- InGeP (Cm): DFT-r2SCAN wavenumber of the lowest-lying optical phonon at the Brillouin zone centre (negative if imaginary) 40.41 cm^-1
- orthorhombic AlPd5 (Cmmm, orthorhombic): EAM (force field) wavenumber of the lowest-lying optical phonon at the Brillouin zone centre (negative if imaginary) 109.6 cm^-1
- trigonal TiCu2F6 (P-31m, trigonal): DFT-r2SCAN wavenumber of the lowest-lying optical phonon at the Brillouin zone centre (negative if imaginary) 80.36 cm^-1
- hexagonal V4C2GaSn (P-6m2, hexagonal): DFT-PBEsol wavenumber of the lowest-lying optical phonon at the Brillouin zone centre (negative if imaginary) 85.01 cm^-1